DFT results

According to anisotropic Eliashberg theory in r2SCAN, TiZnAl2 [P4/mmm] has a superconducting temperature by anisotropic Eliashberg theory in r2SCAN of 0.0 K.